Calculated properties

B₃P₂Sb [P3m1], neutral phosphorus monovacancy (V_P) (site 4 of 4), 48-atom cell / r2SCAN (remark: doubtful: the cell, or its vacuum, may be too small for this result) / average outward relaxation of the first-neighbor shell around the defect: 0.690 angstrom / largest atomic shift in the host crystal: 0.855 angstrom
W₆Ni₇ [R-3m] / PBEsol (remark: without LO-TO splitting) / highest phonon wavenumber at q = 0 (without LO–TO splitting): 402 cm-1
MgGa5O8 [F-43m] / HSE06 (remark: doubtful: it includes the strain energy of another functional's geometry) / formation energy per atom: -1.97 eV atom⁻¹
Hf₄C₂SiGe [P-6m2] / PBEsol / lowest optical phonon frequency at Γ (imaginary shown as negative): 62.20 cm-1
CaZn₃Al(100) surface [I4mm], 6.2 Å film / r2SCAN+D3(BJ) / work function φ: 3.73 eV
Ti₅Ru₂C₃ [R-3m], neutral titanium monovacancy (V_Ti) (site 1 of 3), 40-atom cell, from the pure elements / PET-OMAD-S (machine-learned potential) / formation energy E_f: 7.77 eV
Ti₅Mo(001) surface [P-1], 19.8 Å film / PBEsol / calculated bandgap energy: 0.00 eV
CdHg₂Zn₃Te₆ [Cm], neutral cadmium antisite on the mercury site (Cd_Hg) (site 2 of 2), 36-atom cell / r2SCANh / calculated largest energy gap near the Fermi level: 1.312 eV / calculated HOMO-LUMO energy gap ΔE_HL: 1.312 eV
CrTi₂ZrN₄ [P4/mmm] / HSE12s / largest on-site spin moment: 2.936 μ_B
AgCu₂Sn₄ [R-3m] / HSE06 (remark: doubtful) / D(E) averaged from about 0.2 eV below to about 0.2 eV above E_F: 0.362 states/eV per atom
CoPt₂Cu₂(11-20) surface [R3m], 5.3 Å film / r2SCAN / work function φ: 4.80 eV
MgBiS₂Br(100) surface [C2/m], 18.9 Å film / rMS-RPBEl / ionization potential (IP): 5.27 eV
ZrNiGe(10-10) surface [P6₃mc], 14.1 Å film / PBEsol / surface energy: 2.43 J/m2
YPd₂Al [P6₃/mmc], neutral yttrium antisite on the aluminum site (Y_Al), 32-atom cell, from the pure elements / LDA (remark: doubtful: it includes the strain energy of another functional's geometry) / formation energy E_f: 0.53 eV
Au₈Zn₂Sn(100) surface [C2/m], 21.2 Å film / r2SCAN+SOC / D(E) averaged from about 0.2 eV below to about 0.2 eV above E_F: 0.272 states/eV per atom
Au₈In [I4/mmm] / HISS / calculated bandgap energy: 0.00 eV
YIr₂P₂(100) surface [P4/nmm], 4.1 Å film / r2SCAN / D(E) averaged from about 0.2 eV below to about 0.2 eV above E_F: 0.749 states/eV per atom
SnGe₇Si₄ [Pm] / HSE06 / calculated largest energy gap near the Fermi level: 0.666 eV / calculated HOMO-LUMO energy gap ΔE_HL: 0.666 eV
Zn₄TeSe₃ [R-3m] / sX-LDA / calculated bandgap energy: 2.01 eV
Zr2CoNiSb2 [Fdd2] / HSE06 / D(E) averaged from about 0.4 eV below to about 0.4 eV above E_F: 0.353 states/eV per atom
Sb₂SSe₂ [R-3m], freestanding sheet, 1 layer / LDA / ionization potential (IP): 5.73 eV
KAg₂AlF₆ [R-3], substitutional lead on the aluminum site (Pb_Al), 1 in 4 / r2SCAN+rVV10 / calculated largest energy gap near the Fermi level: 2.937 eV / calculated HOMO-LUMO energy gap ΔE_HL: 0.000 eV
Pd₂Ag₇ [P-62m], neutral silver monovacancy (V_Ag) (13-fold site), 27-atom cell / PBEsol (remark: doubtful) / D(E) averaged from about 0.4 eV below to about 0.4 eV above E_F: 0.317 states/eV per atom
Ta₂RuFe₃(10-10) surface [P6₃/mmc], 12.4 Å film / HSE06 / work function φ: 4.28 eV